Relaxed structures from a DFT study of interstitial Li at the C core of the basal 30° Shockley partial in SiC (P63mc)

They can include metastable forms and reference structures, such as a clean host or a free molecule. Learned potentials proposed many of the starting structures, and made any amorphous part.

The defect in the dipole's cell (C448LiSi448, charge +3), relaxed in r2SCAN:
897
Lattice="19.1785 -20.1684 -0.681 18.2296 20.1684 0.7312 0 0 12.3107" pbc="T T T"
C 20.716 -0.314 0.024
Si 17.154 0.309 0.037
Si 20.819 -2.204 0.141
C 15.404 -0.334 0.089
Si 11.869 0.261 0.052
C 17.266 -17.959 0.182
Si 20.83 -17.333 0.191
C 20.883 -15.444 0.246
C 20.898 -5.355 0.245
Si 19.106 -4.733 0.231
C 19.057 -2.836 0.161
C 24.439 -2.799 0.196
Si 15.497 -2.225 0.193
Si 26.217 -2.164 0.223
C 15.55 -15.436 0.278
Si 19.111 -14.809 0.255
C 19.138 -12.915 0.287
C 24.499 -12.928 0.313
Si 15.585 -12.287 0.321
Si 20.923 -12.291 0.29
C 15.591 -10.405 0.323
C 20.93 -10.4 0.302
Si 17.369 -9.774 0.301
Si 22.711 -9.766 0.324
C 17.362 -7.881 0.284
C 22.705 -7.863 0.319
Si 15.583 -7.265 0.298
Si 20.917 -7.248 0.285
C 15.564 -5.379 0.271
Si 13.784 -4.764 0.31
Si 24.472 -4.705 0.283
C 13.748 -2.869 0.274
Si 10.248 -2.322 0.337
C 13.803 -12.904 0.361
C 10.255 -10.392 0.426
C 26.286 -10.405 0.385
Si 12.035 -9.775 0.374
C 12.031 -7.895 0.354
Si 10.252 -7.287 0.416
Si 26.283 -7.222 0.392
C 10.248 -5.414 0.42
C 26.279 -5.305 0.36
Si 28.068 -9.772 0.45
C 28.065 -7.858 0.474
Si 8.477 -4.787 0.494
Si 29.893 -4.709 0.533
C 8.485 -2.907 0.533
C 31.669 -5.351 0.588
C 29.931 -2.801 0.585
Si 4.993 -2.224 0.648
Si 8.663 0.247 0.592
C 3.215 -2.846 0.661
Si 31.751 -2.199 0.674
C 5.069 -0.329 0.747
C 31.864 -0.299 0.815
Si 3.318 0.31 0.773
Si 35.417 0.32 0.824
Si 30.147 0.361 0.878
C 3.419 2.2 0.872
Si 7.043 2.788 0.941
Si 33.743 2.848 0.95
C 8.844 2.113 0.998
C 30.204 2.245 1.013
C 7.087 4.684 0.997
Si 5.298 5.338 0.964
Si 7.108 7.859 1.041
Si 28.494 2.972 1.143
Si 10.697 5.299 1.128
Si 32.021 5.38 1.063
C 10.688 7.211 1.126
C 28.484 4.817 1.163
Si 26.706 5.427 1.246
C 26.706 7.296 1.235
Si 12.471 7.851 1.207
Si 28.485 7.908 1.172
C 12.463 9.751 1.215
Si 24.923 10.401 1.228
C 24.926 12.28 1.222
Si 12.472 12.918 1.243
C 24.995 2.258 1.332
C 12.497 4.681 1.261
C 23.181 4.754 1.33
Si 16.077 5.349 1.331
Si 21.399 5.377 1.348
C 16.051 7.244 1.285
C 21.382 7.265 1.312
Si 17.826 7.876 1.306
Si 23.15 7.9 1.287
C 17.816 9.764 1.292
C 23.148 9.776 1.267
Si 14.248 10.387 1.26
Si 19.594 10.399 1.292
C 14.25 12.289 1.278
C 19.6 12.291 1.298
Si 17.825 12.913 1.305
Si 23.155 12.908 1.269
C 17.849 14.803 1.334
C 23.171 14.791 1.298
Si 16.079 15.435 1.331
Si 21.406 15.429 1.333
C 14.343 2.186 1.425
C 19.709 2.214 1.437
Si 12.528 2.786 1.355
Si 17.918 2.837 1.432
Si 23.212 2.873 1.384
C 17.866 4.724 1.363
C 16.126 17.332 1.388
Si 17.919 17.961 1.409
C 23.357 -0.299 1.55
Si 19.813 0.32 1.546
Si 25.069 0.372 1.474
C 17.994 19.857 1.486
C 18.07 -0.325 1.579
Si 14.461 0.295 1.598
C 19.926 -17.961 1.715
Si 18.165 -17.329 1.731
C 16.401 -2.851 1.73
C 21.735 -2.824 1.702
Si 18.156 -2.215 1.688
Si 23.501 -2.19 1.701
C 12.67 -0.358 1.685
C 18.212 -15.441 1.787
Si 16.447 -14.804 1.817
Si 21.788 -14.816 1.794
C 21.816 -12.918 1.826
Si 18.251 -12.291 1.831
Si 23.603 -12.296 1.85
C 18.258 -10.404 1.838
Si 20.037 -9.771 1.838
C 14.694 -7.884 1.845
C 20.031 -7.874 1.826
Si 18.248 -7.257 1.817
C 18.228 -5.368 1.781
C 23.582 -5.337 1.823
Si 16.444 -4.746 1.791
Si 21.781 -4.723 1.779
C 27.199 -2.732 1.828
Si 12.833 -2.244 1.802
C 16.469 -12.914 1.851
Si 12.924 -12.273 1.911
C 12.925 -10.4 1.904
C 23.608 -10.398 1.869
Si 14.702 -9.773 1.865
Si 25.39 -9.765 1.914
C 25.386 -7.851 1.92
Si 12.912 -7.271 1.881
Si 23.595 -7.237 1.862
C 12.894 -5.385 1.863
Si 11.114 -4.763 1.942
Si 27.187 -4.674 1.906
Si 9.362 -9.774 1.974
C 9.361 -7.9 1.961
Si 7.587 -7.277 2.021
Si 28.965 -7.233 2.029
C 7.596 -5.401 2.043
C 28.973 -5.321 2.043
C 11.069 -2.832 1.95
Si 5.835 -4.753 2.103
Si 32.581 -4.728 2.15
Si 7.661 -2.263 2.114
Si 29.035 -2.183 2.12
C 5.873 -2.858 2.161
C 32.626 -2.826 2.211
Si 2.343 -2.211 2.21
C 7.824 -0.369 2.193
Si 34.43 -2.205 2.254
C 2.412 -0.316 2.288
Si 0.661 0.317 2.308
Si 6.018 0.285 2.274
C 29.224 -0.288 2.392
C 34.513 -0.308 2.35
Si 32.765 0.331 2.379
C 6.12 2.172 2.446
Si 4.337 2.819 2.428
Si 27.611 0.549 2.504
C 32.844 2.218 2.483
C 4.391 4.711 2.486
Si 9.778 2.728 2.619
Si 31.105 2.872 2.553
C 9.79 4.643 2.629
C 31.123 4.751 2.607
Si 7.997 5.309 2.56
C 8.006 7.219 2.585
C 27.607 2.358 2.703
Si 29.372 5.422 2.691
C 29.373 7.293 2.702
Si 9.79 7.848 2.654
C 9.785 9.753 2.679
Si 11.568 10.388 2.744
Si 25.834 2.934 2.839
C 25.825 4.793 2.805
Si 13.396 5.326 2.802
C 13.374 7.227 2.762
C 24.041 7.283 2.825
Si 15.153 7.865 2.811
Si 20.491 7.886 2.849
Si 25.814 7.908 2.78
C 15.142 9.757 2.806
C 20.484 9.77 2.83
C 25.813 9.777 2.759
Si 16.924 10.393 2.828
Si 22.259 10.403 2.81
C 11.568 12.298 2.768
C 16.929 12.29 2.84
C 22.265 12.29 2.81
Si 15.151 12.912 2.826
Si 20.492 12.914 2.837
C 11.608 2.13 2.897
C 22.359 2.229 2.944
C 15.191 4.71 2.871
C 20.527 4.735 2.9
Si 18.743 5.362 2.894
Si 24.047 5.404 2.852
C 18.72 7.254 2.852
C 15.174 14.806 2.855
C 20.513 14.8 2.866
Si 18.746 15.433 2.882
C 18.789 17.328 2.938
C 26.054 -0.256 3.045
C 17.04 2.203 2.981
Si 15.242 2.822 2.952
Si 20.573 2.849 2.962
C 15.42 -0.341 3.123
C 20.711 -0.314 3.107
Si 17.162 0.308 3.09
Si 22.451 0.338 3.067
C 19.056 -2.836 3.243
Si 20.818 -2.204 3.221
C 17.266 -17.959 3.26
Si 20.832 -17.334 3.266
C 20.885 -15.444 3.323
Si 19.112 -14.81 3.332
C 15.567 -5.382 3.345
C 20.897 -5.355 3.324
Si 19.105 -4.733 3.31
C 13.754 -2.883 3.32
C 24.448 -2.792 3.273
Si 15.501 -2.232 3.254
Si 26.23 -2.149 3.301
Si 11.795 0.249 3.269
C 15.55 -15.435 3.355
C 13.804 -12.904 3.438
C 19.138 -12.915 3.365
C 24.497 -12.925 3.391
Si 15.586 -12.287 3.397
Si 20.923 -12.292 3.366
C 15.591 -10.405 3.397
C 20.93 -10.4 3.379
Si 12.036 -9.775 3.45
Si 17.369 -9.774 3.378
Si 22.711 -9.767 3.401
C 12.032 -7.895 3.432
C 17.363 -7.882 3.36
C 22.705 -7.864 3.397
Si 15.584 -7.267 3.375
Si 20.917 -7.249 3.363
C 26.28 -5.305 3.437
Si 13.788 -4.772 3.378
Si 24.475 -4.701 3.36
C 10.255 -10.391 3.504
C 26.286 -10.406 3.462
Si 28.068 -9.773 3.527
Si 10.252 -7.289 3.484
Si 26.283 -7.222 3.469
C 10.247 -5.418 3.49
C 28.065 -7.858 3.551
Si 8.475 -4.795 3.581
Si 29.892 -4.71 3.613
C 8.475 -2.919 3.642
Si 10.23 -2.32 3.596
C 31.668 -5.351 3.666
C 3.215 -2.846 3.732
C 29.928 -2.8 3.67
Si 4.993 -2.226 3.715
Si 31.747 -2.196 3.755
C 5.074 -0.329 3.787
Si 3.32 0.31 3.829
Si 8.594 0.26 3.831
C 31.847 -0.296 3.901
Si 35.419 0.32 3.903
C 3.424 2.199 3.946
Si 30.117 0.368 3.968
Si 7.026 2.804 4.021
Si 33.744 2.848 4.027
Si 5.294 5.342 4.041
C 8.806 2.136 4.085
C 30.204 2.244 4.093
C 7.079 4.693 4.076
Si 32.022 5.38 4.14
Si 7.107 7.858 4.117
C 10.223 -0.501 4.157
Si 28.489 2.944 4.225
C 28.481 4.801 4.243
Si 10.7 5.297 4.196
C 10.689 7.209 4.202
C 12.501 4.68 4.335
Si 26.707 5.423 4.324
C 26.707 7.294 4.312
Si 12.472 7.851 4.283
Si 28.484 7.909 4.25
C 12.463 9.751 4.292
C 23.148 9.776 4.344
Si 14.247 10.387 4.337
Si 24.923 10.401 4.305
C 24.927 12.281 4.299
Si 12.471 12.918 4.321
Si 23.155 12.908 4.344
C 24.998 2.264 4.407
Si 12.54 2.79 4.424
C 17.864 4.723 4.441
C 23.181 4.754 4.407
Si 16.076 5.348 4.408
Si 21.399 5.377 4.426
C 16.051 7.243 4.363
C 21.383 7.265 4.39
Si 17.826 7.876 4.384
Si 23.15 7.9 4.365
C 17.816 9.764 4.37
Si 19.594 10.399 4.37
C 14.25 12.289 4.356
C 19.6 12.291 4.376
Si 17.825 12.913 4.383
C 17.849 14.803 4.412
C 23.171 14.791 4.371
Si 16.079 15.434 4.409
Si 21.406 15.429 4.408
Si 25.101 0.384 4.539
C 14.358 2.183 4.498
C 19.706 2.213 4.516
Si 17.916 2.835 4.51
Si 23.214 2.874 4.461
C 16.126 17.332 4.466
Si 17.919 17.961 4.487
C 23.376 -0.293 4.62
Si 14.566 0.291 4.649
Si 19.802 0.319 4.626
C 17.995 19.857 4.566
C 12.885 -0.405 4.689
C 18.049 -0.323 4.661
C 19.929 -17.963 4.792
Si 18.167 -17.33 4.808
C 16.387 -2.846 4.81
C 21.738 -2.822 4.778
Si 18.148 -2.213 4.767
Si 23.506 -2.185 4.776
C 18.213 -15.442 4.865
Si 16.447 -14.804 4.895
Si 21.785 -14.812 4.872
C 16.468 -12.913 4.928
C 21.815 -12.916 4.904
Si 18.251 -12.291 4.909
Si 23.602 -12.296 4.928
C 18.258 -10.403 4.916
C 23.608 -10.398 4.947
Si 14.707 -9.779 4.942
Si 20.037 -9.771 4.915
C 14.705 -7.896 4.923
C 20.029 -7.874 4.903
Si 18.246 -7.256 4.894
Si 23.596 -7.237 4.939
C 12.928 -5.421 4.942
C 18.224 -5.366 4.86
C 23.583 -5.337 4.898
Si 16.438 -4.743 4.87
Si 21.783 -4.722 4.856
C 27.194 -2.736 4.908
Si 12.887 -2.297 4.864
Si 12.924 -12.273 4.988
C 12.926 -10.398 4.982
Si 25.39 -9.764 4.991
C 9.363 -7.891 5.039
C 25.386 -7.851 4.998
Si 12.93 -7.29 4.959
Si 11.153 -4.843 5.016
Si 27.186 -4.675 4.984
C 11.17 -3.009 5.018
Si 9.364 -9.77 5.052
Si 7.586 -7.279 5.1
Si 28.964 -7.234 5.107
C 7.588 -5.405 5.123
C 28.972 -5.323 5.121
Si 5.823 -4.761 5.181
Si 32.581 -4.729 5.227
C 5.838 -2.873 5.239
Si 7.595 -2.268 5.19
Si 29.02 -2.172 5.201
C 32.628 -2.828 5.287
Si 2.35 -2.212 5.288
Si 34.431 -2.205 5.33
C 7.6 -0.371 5.272
C 2.432 -0.316 5.365
C 34.515 -0.309 5.425
Si 0.67 0.316 5.386
Si 5.912 0.3 5.361
C 29.162 -0.268 5.465
Si 32.77 0.333 5.451
C 6.099 2.184 5.526
Si 4.326 2.831 5.508
C 32.845 2.219 5.56
Si 31.106 2.873 5.628
C 4.385 4.718 5.564
Si 7.995 5.312 5.636
Si 9.78 2.751 5.664
C 9.796 4.65 5.706
C 31.124 4.752 5.684
C 8.006 7.22 5.663
Si 9.79 7.848 5.73
C 27.593 2.359 5.782
Si 29.373 5.424 5.763
C 13.373 7.227 5.839
C 29.374 7.293 5.778
C 9.785 9.753 5.756
C 25.814 9.779 5.836
Si 11.568 10.389 5.821
C 11.567 12.298 5.845
C 10.258 -0.508 5.915
Si 25.827 2.938 5.917
C 25.822 4.796 5.885
Si 13.396 5.328 5.879
Si 24.046 5.406 5.93
C 18.72 7.254 5.929
C 24.041 7.284 5.902
Si 15.154 7.865 5.889
Si 20.491 7.887 5.926
Si 25.814 7.909 5.857
C 15.141 9.757 5.883
C 20.484 9.77 5.908
Si 16.924 10.393 5.906
Si 22.259 10.404 5.888
C 16.929 12.289 5.917
C 22.266 12.291 5.888
Si 15.151 12.912 5.904
Si 20.493 12.914 5.915
C 15.175 14.806 5.932
C 20.515 14.801 5.944
Si 27.613 0.551 5.99
C 11.647 2.119 5.965
C 22.361 2.229 6.021
Si 15.242 2.823 6.031
Si 20.574 2.849 6.039
C 15.189 4.71 5.951
C 20.528 4.735 5.977
Si 18.744 5.362 5.971
Si 18.747 15.434 5.96
C 18.793 17.329 6.016
C 25.995 -0.279 6.118
Si 11.958 0.193 6.112
Si 22.456 0.338 6.138
C 17.039 2.203 6.063
C 15.4 -0.333 6.242
C 20.715 -0.314 6.18
Si 17.153 0.309 6.192
C 17.266 -17.959 6.337
Si 20.83 -17.333 6.346
C 19.056 -2.836 6.318
Si 15.497 -2.225 6.348
Si 20.819 -2.204 6.297
C 15.55 -15.436 6.433
C 20.884 -15.444 6.4
Si 19.111 -14.809 6.41
C 19.138 -12.915 6.443
Si 20.923 -12.291 6.445
C 17.362 -7.881 6.44
Si 20.917 -7.248 6.441
C 15.564 -5.378 6.426
C 20.898 -5.355 6.401
Si 19.105 -4.733 6.387
Si 24.472 -4.705 6.438
C 13.746 -2.867 6.427
C 24.439 -2.799 6.352
Si 26.217 -2.164 6.378
C 13.803 -12.904 6.516
C 24.499 -12.928 6.468
Si 15.585 -12.287 6.476
C 15.591 -10.405 6.478
C 20.93 -10.4 6.457
C 26.285 -10.404 6.539
Si 12.036 -9.774 6.529
Si 17.369 -9.774 6.456
Si 22.711 -9.766 6.479
C 12.032 -7.894 6.51
C 22.705 -7.863 6.474
Si 15.583 -7.265 6.453
Si 26.282 -7.222 6.547
C 26.279 -5.305 6.516
Si 13.784 -4.764 6.466
Si 10.25 -2.327 6.493
C 10.255 -10.392 6.582
Si 28.068 -9.772 6.604
C 28.065 -7.858 6.629
Si 10.252 -7.287 6.571
C 10.248 -5.413 6.575
Si 8.477 -4.788 6.649
C 31.669 -5.351 6.743
Si 29.893 -4.709 6.688
C 8.485 -2.904 6.687
C 29.931 -2.801 6.741
Si 8.586 0.215 6.728
C 3.215 -2.846 6.816
Si 4.992 -2.226 6.803
Si 31.751 -2.199 6.829
C 5.068 -0.33 6.901
Si 3.317 0.31 6.928
C 31.864 -0.299 6.971
Si 35.418 0.32 6.98
Si 30.147 0.361 7.033
C 3.421 2.2 7.026
Si 7.035 2.789 7.098
Si 33.743 2.848 7.105
Si 5.296 5.338 7.118
C 8.848 2.112 7.151
C 30.204 2.245 7.168
C 7.088 4.683 7.153
Si 32.021 5.38 7.218
Si 7.106 7.862 7.194
Si 28.494 2.972 7.298
C 28.484 4.817 7.319
Si 10.697 5.304 7.278
C 10.688 7.212 7.28
Si 28.485 7.908 7.328
C 12.496 4.685 7.415
Si 26.706 5.427 7.402
C 16.051 7.244 7.44
C 26.707 7.297 7.39
Si 12.472 7.853 7.361
Si 23.15 7.9 7.443
C 12.463 9.752 7.37
C 17.816 9.764 7.447
C 23.148 9.776 7.422
Si 14.248 10.388 7.415
Si 19.594 10.399 7.448
Si 24.923 10.401 7.383
C 14.25 12.29 7.433
C 24.927 12.28 7.378
Si 12.471 12.918 7.398
Si 23.155 12.907 7.424
Li 10.606 1.139 7.524
C 24.995 2.258 7.487
Si 12.555 2.804 7.509
Si 23.212 2.873 7.54
C 17.866 4.724 7.518
C 23.181 4.754 7.485
Si 16.078 5.35 7.486
Si 21.399 5.377 7.504
C 21.382 7.265 7.468
Si 17.827 7.877 7.461
C 19.601 12.291 7.453
Si 17.825 12.913 7.461
C 17.849 14.803 7.489
C 23.17 14.79 7.454
Si 16.079 15.435 7.486
Si 21.406 15.428 7.489
C 16.126 17.332 7.544
Si 25.069 0.372 7.63
C 14.349 2.189 7.584
C 19.709 2.214 7.593
Si 17.919 2.837 7.588
Si 17.919 17.961 7.564
C 17.995 19.857 7.641
C 18.065 -0.324 7.737
C 23.357 -0.299 7.705
Si 19.811 0.32 7.702
Si 18.154 -2.214 7.845
C 12.664 -0.351 7.839
Si 14.466 0.299 7.758
C 19.926 -17.961 7.869
Si 18.166 -17.329 7.886
C 18.212 -15.441 7.943
Si 21.787 -14.815 7.949
C 18.227 -5.367 7.937
Si 16.443 -4.744 7.948
Si 21.781 -4.723 7.934
C 16.397 -2.849 7.888
C 21.735 -2.824 7.857
Si 23.501 -2.19 7.857
Si 16.447 -14.804 7.973
C 16.469 -12.914 8.006
C 21.816 -12.917 7.981
Si 18.251 -12.29 7.987
Si 23.602 -12.295 8.005
C 18.258 -10.403 7.993
C 23.608 -10.398 8.024
Si 14.702 -9.773 8.02
Si 20.037 -9.77 7.993
C 14.694 -7.883 8.001
C 20.03 -7.873 7.981
Si 12.913 -7.269 8.037
Si 18.247 -7.256 7.972
Si 23.595 -7.237 8.018
C 12.894 -5.381 8.021
C 23.582 -5.336 7.978
C 27.199 -2.732 7.983
Si 12.831 -2.247 7.96
Si 12.924 -12.273 8.066
C 12.925 -10.399 8.06
Si 9.362 -9.774 8.13
Si 25.39 -9.764 8.069
C 9.361 -7.899 8.116
C 25.386 -7.851 8.076
Si 11.113 -4.764 8.098
Si 27.187 -4.674 8.062
C 11.068 -2.833 8.105
Si 7.587 -7.277 8.176
Si 28.965 -7.233 8.185
C 7.596 -5.4 8.199
C 28.973 -5.321 8.198
Si 5.834 -4.754 8.258
Si 32.581 -4.728 8.305
C 5.871 -2.858 8.316
Si 7.657 -2.269 8.273
Si 29.035 -2.183 8.275
C 32.626 -2.826 8.367
Si 2.343 -2.211 8.366
Si 34.43 -2.205 8.409
C 7.812 -0.371 8.352
C 2.413 -0.316 8.444
Si 6.006 0.286 8.435
C 29.224 -0.288 8.547
C 34.513 -0.308 8.506
Si 0.661 0.317 8.464
Si 32.765 0.331 8.534
C 6.12 2.173 8.604
C 32.844 2.218 8.638
Si 4.334 2.821 8.584
C 4.39 4.712 8.642
Si 27.611 0.549 8.66
Si 31.105 2.872 8.708
Si 7.982 5.327 8.719
C 8.002 7.228 8.741
Si 9.737 2.816 8.849
C 9.782 4.683 8.793
C 31.123 4.751 8.763
Si 29.372 5.422 8.846
Si 9.789 7.851 8.809
C 9.785 9.755 8.834
C 27.607 2.358 8.858
C 13.374 7.23 8.917
C 29.373 7.293 8.857
Si 25.814 7.908 8.935
C 25.814 9.777 8.914
Si 11.568 10.39 8.899
C 11.568 12.299 8.923
C 11.588 2.137 9.047
Si 25.834 2.934 8.994
C 15.191 4.712 9.026
C 25.825 4.793 8.961
Si 13.398 5.333 8.959
Si 18.743 5.362 9.05
Si 24.047 5.404 9.007
C 18.72 7.254 9.007
C 24.041 7.283 8.98
Si 15.154 7.866 8.967
Si 20.491 7.887 9.004
C 15.142 9.758 8.961
C 20.484 9.77 8.986
Si 16.924 10.393 8.983
Si 22.259 10.403 8.966
C 16.929 12.29 8.995
C 22.265 12.29 8.966
Si 15.151 12.912 8.982
Si 20.492 12.914 8.993
C 15.174 14.807 9.01
C 20.513 14.8 9.022
Si 18.746 15.433 9.038
C 17.041 2.204 9.137
C 22.359 2.229 9.099
Si 15.247 2.826 9.113
Si 20.573 2.85 9.118
C 20.527 4.735 9.055
C 18.789 17.328 9.093
C 26.054 -0.256 9.2
Si 17.156 0.309 9.25
Si 22.451 0.338 9.222
C 15.409 -0.337 9.289
C 20.711 -0.314 9.262
C 17.266 -17.959 9.415
Si 20.831 -17.334 9.422
C 19.055 -2.836 9.398
C 24.448 -2.792 9.428
Si 15.496 -2.228 9.414
Si 20.817 -2.204 9.376
C 15.55 -15.435 9.51
C 20.884 -15.444 9.478
Si 19.112 -14.809 9.487
C 19.138 -12.915 9.52
C 24.495 -12.923 9.547
Si 20.923 -12.291 9.522
C 20.93 -10.4 9.535
Si 17.369 -9.774 9.533
C 17.362 -7.881 9.516
Si 15.583 -7.265 9.53
Si 20.917 -7.249 9.519
C 15.564 -5.378 9.501
C 20.897 -5.355 9.48
Si 13.784 -4.764 9.538
Si 19.105 -4.733 9.465
Si 24.475 -4.701 9.515
C 13.745 -2.869 9.486
Si 26.23 -2.149 9.457
Si 11.819 0.232 9.493
C 13.804 -12.904 9.593
Si 15.586 -12.287 9.552
C 15.591 -10.405 9.553
C 26.285 -10.403 9.618
Si 12.036 -9.775 9.605
Si 22.711 -9.767 9.557
C 12.032 -7.894 9.587
C 22.705 -7.864 9.552
Si 10.251 -7.288 9.64
Si 26.283 -7.222 9.624
C 10.247 -5.417 9.646
C 26.28 -5.305 9.593
C 10.255 -10.391 9.66
Si 28.068 -9.772 9.683
C 28.066 -7.858 9.706
Si 8.474 -4.793 9.739
C 31.668 -5.35 9.821
Si 29.892 -4.709 9.769
C 8.473 -2.917 9.8
C 29.928 -2.799 9.825
Si 10.228 -2.322 9.753
C 3.215 -2.846 9.888
Si 4.993 -2.225 9.873
Si 31.747 -2.196 9.91
C 5.075 -0.329 9.948
Si 3.32 0.31 9.987
Si 8.587 0.265 10.001
C 31.847 -0.296 10.057
Si 35.419 0.32 10.058
Si 30.117 0.368 10.123
C 3.422 2.2 10.101
C 30.204 2.244 10.249
Si 7.015 2.808 10.189
Si 33.744 2.848 10.182
C 7.075 4.698 10.233
Si 5.29 5.345 10.199
C 10.219 -0.506 10.316
C 8.794 2.147 10.266
Si 32.022 5.38 10.295
Si 7.105 7.862 10.276
Si 28.489 2.944 10.38
C 28.481 4.801 10.399
Si 10.701 5.314 10.368
C 10.69 7.218 10.359
Si 12.474 7.855 10.44
Si 28.485 7.91 10.406
C 12.464 9.754 10.448
C 12.499 4.685 10.485
Si 26.707 5.423 10.479
C 16.051 7.244 10.518
C 21.383 7.265 10.545
C 26.707 7.294 10.468
Si 17.826 7.876 10.539
Si 23.15 7.9 10.52
C 17.816 9.764 10.525
C 23.148 9.777 10.5
Si 14.248 10.389 10.493
Si 19.594 10.399 10.526
Si 24.923 10.402 10.46
C 14.251 12.29 10.511
C 19.601 12.291 10.531
C 24.927 12.282 10.454
Si 12.471 12.918 10.476
Si 17.825 12.913 10.539
Si 23.155 12.908 10.5
C 23.171 14.791 10.527
C 24.998 2.264 10.562
Si 12.539 2.797 10.589
Si 23.214 2.874 10.616
C 17.864 4.723 10.596
C 23.181 4.754 10.562
Si 16.077 5.349 10.565
Si 21.399 5.377 10.581
C 17.849 14.803 10.568
Si 16.079 15.435 10.564
Si 21.406 15.429 10.564
C 16.126 17.332 10.622
Si 17.919 17.961 10.642
Si 25.101 0.384 10.694
C 14.356 2.188 10.651
C 19.706 2.213 10.671
Si 17.916 2.836 10.667
C 17.996 19.857 10.722
C 18.048 -0.323 10.816
C 23.376 -0.293 10.775
Si 14.551 0.295 10.823
Si 19.801 0.319 10.781
C 19.929 -17.962 10.947
C 21.739 -2.822 10.933
Si 18.147 -2.213 10.923
Si 23.506 -2.185 10.931
C 12.862 -0.376 10.92
Si 18.167 -17.33 10.964
C 18.213 -15.442 11.02
Si 21.784 -14.812 11.028
Si 18.245 -7.256 11.05
C 18.224 -5.366 11.015
Si 16.438 -4.742 11.026
Si 21.783 -4.722 11.011
C 16.387 -2.845 10.966
Si 12.878 -2.276 11.038
Si 16.447 -14.804 11.05
C 16.468 -12.913 11.084
C 21.814 -12.915 11.06
Si 12.924 -12.273 11.143
Si 18.251 -12.29 11.064
Si 23.602 -12.295 11.084
C 12.926 -10.398 11.137
C 18.258 -10.403 11.071
C 23.607 -10.398 11.103
Si 14.707 -9.778 11.098
Si 20.037 -9.77 11.071
Si 25.39 -9.764 11.148
C 14.704 -7.896 11.078
C 20.029 -7.873 11.059
Si 12.93 -7.289 11.114
Si 23.596 -7.237 11.094
C 12.928 -5.421 11.098
C 23.583 -5.337 11.054
Si 27.186 -4.675 11.139
C 27.194 -2.736 11.063
Si 9.363 -9.77 11.208
C 9.363 -7.891 11.194
C 25.387 -7.85 11.153
Si 11.153 -4.841 11.172
C 11.168 -3.009 11.175
Si 7.586 -7.278 11.255
Si 28.965 -7.233 11.263
C 7.588 -5.405 11.279
C 28.972 -5.322 11.276
Si 5.825 -4.758 11.337
Si 32.581 -4.729 11.382
C 5.84 -2.87 11.396
C 32.628 -2.828 11.442
Si 7.598 -2.254 11.353
Si 2.35 -2.211 11.444
Si 29.02 -2.172 11.356
C 7.611 -0.357 11.449
Si 34.431 -2.205 11.486
C 2.431 -0.315 11.521
Si 0.67 0.316 11.541
Si 5.921 0.302 11.523
C 29.162 -0.268 11.62
C 34.515 -0.309 11.581
Si 32.77 0.333 11.606
C 6.091 2.187 11.685
C 32.845 2.219 11.715
Si 4.323 2.831 11.665
C 4.383 4.719 11.72
Si 31.106 2.873 11.784
C 31.124 4.752 11.84
Si 7.997 5.313 11.795
C 8.006 7.223 11.818
C 27.593 2.359 11.937
Si 9.797 2.746 11.861
C 9.795 4.655 11.863
Si 29.373 5.424 11.918
C 29.374 7.293 11.933
Si 9.79 7.851 11.889
C 9.785 9.755 11.912
C 25.822 4.796 12.04
Si 13.394 5.325 12.039
C 13.373 7.226 11.995
Si 15.153 7.865 12.045
Si 25.814 7.909 12.012
C 15.142 9.757 12.039
C 25.814 9.779 11.992
Si 11.569 10.389 11.977
Si 22.259 10.404 12.043
C 11.568 12.299 12.001
C 22.266 12.291 12.043
C 10.244 -0.516 12.057
Si 27.613 0.551 12.145
C 11.636 2.15 12.112
Si 25.827 2.938 12.072
C 15.189 4.71 12.106
C 20.528 4.735 12.132
Si 18.744 5.362 12.127
Si 24.046 5.406 12.085
C 18.72 7.254 12.085
C 24.041 7.284 12.058
Si 20.491 7.887 12.082
C 20.484 9.77 12.063
Si 16.924 10.393 12.061
C 16.929 12.289 12.072
Si 15.151 12.912 12.059
Si 20.493 12.914 12.07
C 15.175 14.806 12.088
C 20.515 14.801 12.1
Si 18.747 15.434 12.116
C 17.037 2.203 12.217
C 22.361 2.229 12.176
Si 15.238 2.823 12.19
Si 20.575 2.849 12.194
C 18.793 17.329 12.171
C 25.995 -0.279 12.273
Si 22.456 0.338 12.293
